Task: estimate the r2SCAN result for the (11-20) surface of Ga2Al3As2Sb3 in R3m (4.2 Å film).
Answer: electron affinity (EA) 3.66 eV

Task: estimate the HSE06 result for the (0 1 0) surface plane of AgHg₂InS₄ in No. 8 (10.3 Å thick film).
Answer: electron affinity (EA) 4.48 eV

Task: estimate the optB88-vdW result for the (0 0 1) surface plane of Ca₂BN₂Cl in No. 62 (9.0 Å thick film).
Answer: electron affinity (EA) 2.70 eV

Q: What does PBEsol give for the (0 1 0) surface plane of ordered Hg₀.₂Zn₀.₈Se₀.₂Te₀.₈ in No. 8 (8.6 Å thick film)?
A: The electron affinity (EA) is 3.71 eV.

Q: What does BEEF-vdW give for the (0 1 0) surface plane of Sr₄SbBr₅ in No. 12 (9.2 Å thick film)?
A: The electron affinity (EA) is 3.12 eV.

Task: estimate the vdW-DF-cx result for a sheet of Au2BrI (remark: doubtful).
Answer: electron affinity (EA) 3.04 eV

Q: What does HSE06 give for the (1 1 0) surface plane of ordered Sn₀.₂₅Ge₀.₇₅ in No. 25 (slab thickness 3.5 Å, H-passivated)?
A: The electron affinity (EA) is 2.85 eV.

Task: estimate the vdW-DF3-opt2 result for the (0 0 1) surface plane of Cs₂CaF₄ in No. 139 (7.4 Å thick film).
Answer: electron affinity (EA) 1.25 eV

Task: estimate the r2SCAN+rVV10 result for the (112̄0) surface plane of Pb₂SnSSe₂ in No. 164 (8.5 Å thick film).
Answer: electron affinity (EA) 3.44 eV

Q: What does HSEsol give for the (112̄0) surface plane of ordered In₀.₈Ga₀.₂As₀.₂Sb₀.₈ in No. 160 (4.5 Å thick film) (remark: doubtful: this k-mesh is coarse for a metal)?
A: The electron affinity (EA) is 3.63 eV.

Task: estimate the LDA result for the (112̄0) surface plane of CdHgZnTe₃ in No. 156 (6.7 Å thick film).
Answer: electron affinity (EA) 4.00 eV

Task: estimate the HISS result for a sheet of WSTe.
Answer: electron affinity (EA) 3.57 eV

Task: estimate the PBEsol result for the (111) surface of Na2PdH6 in Fm-3m (4.2 Å film).
Answer: electron affinity (EA) 2.12 eV

Q: What does rev-vdW-DF2 give for a sheet of ordered Hf₀.₈Zr₀.₂S₂ in No. 12 (number of layers: 1)?
A: The electron affinity (EA) is 5.37 eV.

Q: What does WC give for the (101̄1) surface plane of SrRu₂O₆ in No. 193 (4.1 Å thick film)?
A: The electron affinity (EA) is 5.24 eV.

Q: What does PBEsol give for the (1 0 0) surface plane of Li₂AgAsS₄ in No. 121 (11.1 Å thick film)?
A: The electron affinity (EA) is 4.47 eV.